## c-boron nitride, Mn replacing B (MnB), charge +1, spin 1/2, about D2d symmetry, nucleus: B with 4 N at 1.54 to 1.57 Å, 2.62 Å from the atom with the most spin, mean of 8 alike
PBEsol on HSE06 geometries results
remark: not a gapped ground state in this method
isotropic component of the boron-11 hyperfine interaction: 4.96 MHz
axial part b of the boron-11 hyperfine tensor (where A∥ = a + 2b): 1.56 MHz
nuclear quadrupole coupling constant of ¹¹B: -0.35 MHz
spin-up minus spin-down electron count in the atom's Voronoi cell: 0.004 electrons